First-principles data

Calculations on GaMe3 adsorbed on amorphous SiO2 with 4.1 Si-CH3 per nm² (intact molecule, surface coverage 0.69 nm^-2) with HSE06-D3//r2SCAN+rVV10 (remark: not checked against measurements; one small patch, and a learned potential made the glass; at best metastable, as a reacted form is lower in r2SCAN+rVV10) yield an adsorption energy (negative if bound) of -0.64 eV.
Calculations on C$_2$H$_2$ on the 2×1 reconstructed Si(100) surface terminated by one H per dimer atom (intact molecule, surface coverage 0.85 nm^-2) with HSE06-D3//r2SCAN+rVV10 (remark: not checked against measurements; at best metastable, as a reacted form is lower in r2SCAN+rVV10) yield an adsorption energy (negative if bound) of -0.19 eV.
Calculations on thiophene adsorbed on hydroxylated monoclinic HfO2(-111), with 2.3 terminal OH and 2.3 bridging OH per nm² (intact molecule, surface coverage 0.76 nm^-2) with ωB97M-V//r2SCAN+rVV10 (remark: not checked against measurements) yield an adsorption energy (negative if bound) of -0.91 eV.